Calculated properties

r2SCAN run on Ni8N (Fm-3m) finished: abs. cross section per particle volume (small sphere in water, 400–700 nm) = 17 μm²/μm³, abs. cross section per particle volume (small sphere in water, 700–1350 nm) = 4.4 μm²/μm³
r2SCAN run on Ag2Au2Ca3 (#65) finished: abs. cross section per particle volume (small sphere in water, 400–700 nm) = 38 μm²/μm³, abs. cross section per particle volume (small sphere in water, 700–1350 nm) = 7.2 μm²/μm³